Simulation summary

triclinic K1 S1 Sb1 Se1 in P-1; r2SCAN+rVV10; max. phonon frequency 343 cm^-1; frequency of the highest longitudinal optical (LO) mode at the Γ point 341 cm^-1; mean phonon frequency 138 cm^-1; Debye temperature from the first moment of the phonon density of states 266 K; largest phonon band gap 67 cm^-1; zero-point energy 25.8 meV atom⁻¹
rhombohedral Gd1 Rb1 Se2 in R-3m; r2SCAN+rVV10; max. phonon frequency 197 cm^-1; frequency of the highest longitudinal optical (LO) mode at the Γ point 196 cm^-1; mean phonon frequency 111 cm^-1; Debye temperature from the first moment of the phonon density of states 213 K; largest phonon band gap 0 cm^-1; zero-point energy 20.7 meV atom⁻¹
CsCdAuS2 in Cmme; r2SCAN+rVV10; max. phonon frequency 342 cm^-1; frequency of the highest longitudinal optical (LO) mode at the Γ point 342 cm^-1; mean phonon frequency 138 cm^-1; Debye temperature from the first moment of the phonon density of states 265 K; largest phonon band gap 65 cm^-1; zero-point energy 25.7 meV atom⁻¹
orthorhombic H10 Mg3 Rb4 in Cmce; r2SCAN; max. phonon frequency 1392 cm^-1; frequency of the highest longitudinal optical (LO) mode at the Γ point 1392 cm^-1; mean phonon frequency 549 cm^-1; Debye temperature from the first moment of the phonon density of states 1054 K; largest phonon band gap 111 cm^-1; zero-point energy 102.2 meV atom⁻¹
hexagonal Ba5V3O12Cl (barium chlorovanadate) in P63/m; r2SCAN; max. phonon frequency 893 cm^-1; frequency of the highest longitudinal optical (LO) mode at the Γ point 893 cm^-1; mean phonon frequency 319 cm^-1; Debye temperature from the first moment of the phonon density of states 612 K; largest phonon band gap 363 cm^-1; zero-point energy 59.4 meV atom⁻¹
trigonal K2IrF6 (potassium hexafluoroiridate(IV)) in P-3m1; r2SCAN; max. phonon frequency 613 cm^-1; mean phonon frequency 232 cm^-1; Debye temperature from the first moment of the phonon density of states 444 K; largest phonon band gap 80 cm^-1; zero-point energy 43.1 meV atom⁻¹; specific heat capacity at constant volume cV (T = 298 K) 0.510 J/g·K
thiospinel NiRh2S4; r2SCAN; max. phonon frequency 372 cm^-1; mean phonon frequency 239 cm^-1; Debye temperature from the first moment of the phonon density of states 458 K; largest phonon band gap 64 cm^-1; zero-point energy 44.4 meV atom⁻¹; specific heat capacity at constant volume cV (T = 298 K) 0.394 J/g·K
monoclinic Er3 Pr1 S6 in P21/m; r2SCAN; max. phonon frequency 352 cm^-1; frequency of the highest longitudinal optical (LO) mode at the Γ point 352 cm^-1; mean phonon frequency 185 cm^-1; Debye temperature from the first moment of the phonon density of states 356 K; largest phonon band gap 8 cm^-1; zero-point energy 34.5 meV atom⁻¹
triclinic F6 Sr1 W1 in P-1; r2SCAN+U; max. phonon frequency 633 cm^-1; mean phonon frequency 259 cm^-1; Debye temperature from the first moment of the phonon density of states 496 K; largest phonon band gap 80 cm^-1; zero-point energy 48.1 meV atom⁻¹; specific heat capacity at constant volume cV (T = 298 K) 0.441 J/g·K
CoNi4 in R-3m; r2SCAN; max. phonon frequency 299 cm^-1; mean phonon frequency 207 cm^-1; Debye temperature from the first moment of the phonon density of states 397 K; largest phonon band gap 0 cm^-1; zero-point energy 38.5 meV atom⁻¹; specific heat capacity at constant volume cV (T = 298 K) 0.389 J/g·K
orthorhombic La1 Sc1 Te3 in Pnma; r2SCAN+rVV10; max. phonon frequency 244 cm^-1; frequency of the highest longitudinal optical (LO) mode at the Γ point 244 cm^-1; mean phonon frequency 114 cm^-1; Debye temperature from the first moment of the phonon density of states 219 K; largest phonon band gap 21 cm^-1; zero-point energy 21.3 meV atom⁻¹
rhombohedral F6 Pd1 Zr1 in R-3; r2SCAN; max. phonon frequency 633 cm^-1; frequency of the highest longitudinal optical (LO) mode at the Γ point 633 cm^-1; mean phonon frequency 257 cm^-1; Debye temperature from the first moment of the phonon density of states 494 K; largest phonon band gap 143 cm^-1; zero-point energy 47.9 meV atom⁻¹
monoclinic C1 N1 Th1 in C2/m; r2SCAN; max. phonon frequency 1896 cm^-1; mean phonon frequency 364 cm^-1; Debye temperature from the first moment of the phonon density of states 698 K; largest phonon band gap 1281 cm^-1; zero-point energy 67.7 meV atom⁻¹; specific heat capacity at constant volume cV (T = 298 K) 0.231 J/g·K
trigonal Ag2 Fe1 Ga1 O4 in P-3m1; r2SCAN+U; max. phonon frequency 686 cm^-1; mean phonon frequency 315 cm^-1; Debye temperature from the first moment of the phonon density of states 605 K; largest phonon band gap 0 cm^-1; zero-point energy 58.6 meV atom⁻¹; specific heat capacity at constant volume cV (T = 298 K) 0.395 J/g·K
β-niobium oxynitride; r2SCAN; max. phonon frequency 827 cm^-1; mean phonon frequency 420 cm^-1; Debye temperature from the first moment of the phonon density of states 806 K; largest phonon band gap 0 cm^-1; zero-point energy 78.2 meV atom⁻¹; specific heat capacity at constant volume cV (T = 298 K) 0.430 J/g·K
tetragonal F4 Sr1 Zn1 in I41/a; r2SCAN; max. phonon frequency 505 cm^-1; frequency of the highest longitudinal optical (LO) mode at the Γ point 505 cm^-1; mean phonon frequency 232 cm^-1; Debye temperature from the first moment of the phonon density of states 446 K; largest phonon band gap 56 cm^-1; zero-point energy 43.2 meV atom⁻¹
monoclinic Ba2 In1 Ir1 O6 in C2/m; r2SCAN (remark: has imaginary modes; may be too low, without LO-TO splitting); max. phonon frequency 769 cm^-1
triclinic Bi1 In2 Mn1 S6 in P-1; r2SCAN (remark: may be too low, without LO-TO splitting); max. phonon frequency 350 cm^-1
orthorhombic Mn1 Rh1 Se2 in Pmm2; r2SCAN+rVV10; max. phonon frequency 281 cm^-1
monoclinic F9 Mn1 Ti2 in C2/m; r2SCAN+U (remark: has imaginary modes; may be too low, without LO-TO splitting); max. phonon frequency 689 cm^-1
monoclinic Bi2 F4 O1 in C2/c; r2SCAN+rVV10; max. phonon frequency 543 cm^-1; frequency of the highest longitudinal optical (LO) mode at the Γ point 536 cm^-1; mean phonon frequency 229 cm^-1; Debye temperature from the first moment of the phonon density of states 440 K; largest phonon band gap 0 cm^-1; zero-point energy 42.7 meV atom⁻¹
monoclinic F4 Mg1 Mn1 in P21/c; r2SCAN+U; max. phonon frequency 577 cm^-1; frequency of the highest longitudinal optical (LO) mode at the Γ point 577 cm^-1; mean phonon frequency 282 cm^-1; Debye temperature from the first moment of the phonon density of states 541 K; largest phonon band gap 0 cm^-1; zero-point energy 52.4 meV atom⁻¹
cubic lithium bismuthide; r2SCAN; max. phonon frequency 402 cm^-1; frequency of the highest longitudinal optical (LO) mode at the Γ point 317 cm^-1; mean phonon frequency 215 cm^-1; Debye temperature from the first moment of the phonon density of states 412 K; largest phonon band gap 51 cm^-1; zero-point energy 39.9 meV atom⁻¹
Zr6FeGa2 in P-62m; r2SCAN; max. phonon frequency 243 cm^-1; mean phonon frequency 142 cm^-1; Debye temperature from the first moment of the phonon density of states 273 K; largest phonon band gap 0 cm^-1; zero-point energy 26.5 meV atom⁻¹; specific heat capacity at constant volume cV (T = 298 K) 0.290 J/g·K
hexagonal Al7 C3 N3 in P63mc; r2SCAN; max. phonon frequency 905 cm^-1; mean phonon frequency 490 cm^-1; Debye temperature from the first moment of the phonon density of states 939 K; largest phonon band gap 0 cm^-1; zero-point energy 91.1 meV atom⁻¹; specific heat capacity at constant volume cV (T = 298 K) 0.779 J/g·K
monoclinic Ca1 Mn1 O12 P3 Ti1 in Cc; r2SCAN+U; max. phonon frequency 1242 cm^-1; frequency of the highest longitudinal optical (LO) mode at the Γ point 1242 cm^-1; mean phonon frequency 485 cm^-1; Debye temperature from the first moment of the phonon density of states 930 K; largest phonon band gap 230 cm^-1; zero-point energy 90.1 meV atom⁻¹
Ca(BF4)3 in P63/m; r2SCAN (remark: may be too low, without LO-TO splitting); max. phonon frequency 1025 cm^-1
tetragonal Al1 Cr1 O6 Ti1 in P42nm; r2SCAN+U (remark: has imaginary modes; may be too low, without LO-TO splitting); max. phonon frequency 821 cm^-1
CaMn7O12 in Im-3; r2SCAN+U (remark: may be too low, without LO-TO splitting); max. phonon frequency 592 cm^-1
tetragonal Ba5 Ho8 Mn4 O21 in I4/m; r2SCAN+U; max. phonon frequency 619 cm^-1; frequency of the highest longitudinal optical (LO) mode at the Γ point 611 cm^-1; mean phonon frequency 270 cm^-1; Debye temperature from the first moment of the phonon density of states 518 K; largest phonon band gap 0 cm^-1; zero-point energy 50.2 meV atom⁻¹
Cu8O8(NO3) in Fmm2; r2SCAN (remark: has imaginary modes; may be too low, without LO-TO splitting); max. phonon frequency 1412 cm^-1
C4H12O14P2Zn in P-1; r2SCAN+rVV10; max. phonon frequency 3594 cm^-1; frequency of the highest longitudinal optical (LO) mode at the Γ point 3594 cm^-1; mean phonon frequency 977 cm^-1; Debye temperature from the first moment of the phonon density of states 1873 K; largest phonon band gap 1017 cm^-1; zero-point energy 181.6 meV atom⁻¹